Simulation summary

NH2 on Al/Ni-terminated NiAl(110) in the presence of preadsorbed NH (6.4 × 10¹⁴ cm⁻²) (A = 0.94 nm²) was studied in optB88-vdW//rev-vdW-DF2 (remark: the same calculation in rev-vdW-DF2 missed its lab check on clean surfaces), where its formation energy (against NH3(g) and H2(g)) equals -0.49 eV and its change in adsorption energy from the clean surface (positive if weaker) equals 0.03 eV.